| Formula | Symmetry | System | Method | Remark | Enthalpy of formation [eV/atom] |
|---|---|---|---|---|---|
| lithium manganese oxide Li14Mn2O9 | P-3, #147 | - | PBEsol | - | -1.75 |
| SnHf2S5Se | Cm, #8 | sheet, 1L | LDA | doubtful: it includes the strain energy of another functional's geometry | -1.23 |
| cadmium zinc sulfide CdZn3S4 | R3m, #160 | - | r2SCAN | - | -0.93 |
| cesium indium chromium chloride Cs2InCrCl6 | Fm-3m, #225 | - | r2SCAN | not the ground state | -1.78 |
| Ba-Ca-Al-Pb compound Ba4Ca8AlPb3 | Cm, #8 | - | PET-OMat-S (machine-learned potential) | - | -0.32 |
| CuAg2SbSe4 | I-42m, #121 | - | r²SCAN+SOC | doubtful: it includes the strain energy of another functional's geometry | -0.16 |
| Ir4SiGe | Pmn21, #31 | - | MACE-MPA-0 (machine-learned potential) | - | -0.28 |
| In2AlB3P3Sb3 | P31m, #157 | - | r2SCAN | - | -0.02 |
| lanthanum copper zinc silicide La2CuZnSi2 | P-6m2, #187 | - | SevenNet-l3i5 (machine-learned potential) | - | -0.65 |
| lanthanum lutetium iridium telluride LaLu5IrTe2 | Amm2, #38 | - | MACE-MPA-0 (machine-learned potential) | - | -0.82 |
| Rh2ZnPdBi8 | I4/mmm | - | r2SCAN | - | -0.11 |
| tin germanide SnGe3 | R-3, #148 | - | PET-OMat-S (machine-learned potential) | - | 0.11 |
| MoSeTe | Imm2, #44 | - | rVV10 | - | -0.38 |
| Ti5VAg8 | Cmmm | - | PBEsol | not the ground state | 0.04 |
| lutetium rhodium boride Lu2Rh5B4 | Fmmm, #69 | - | PET-OMAD-S (machine-learned potential) | - | -0.67 |
| gold antimonide Au3Sb2 | Pbam, #55 | - | PBEsol | - | 0.05 |
| Cu2STe | I-42d, #122 | - | LDA | doubtful: it includes the strain energy of another functional's geometry | -0.15 |
| Ba-Pd-Au compound BaPd2Au | R-3m, #166 | - | HSE06 | doubtful: it includes the strain energy of another functional's geometry | -0.63 |
| Y-Co-Ir-Pd compound Y4CoIrPd | P2/m, #10 | - | PBEsol | - | -0.53 |
| Sn6Al2Zn8Sr3Ba | Fmm2, #42 | - | r²SCAN+SOC | doubtful: it includes the strain energy of another functional's geometry | -0.40 |
| potassium palladium hydride KPdH | Cmcm, #63 | - | PBEsol | - | -0.20 |
| NbTiCN | C2/m, #12 | - | HSE06 | doubtful: it includes the strain energy of another functional's geometry | -1.19 |
| Ta-Ti-Mo compound Ta3TiMo5 | Cm, #8 | - | PET-OMat-S (machine-learned potential) | - | -0.12 |
| Y-Lu-Au compound YLuAu6 | Pmm2, #25 | - | WC | - | -0.75 |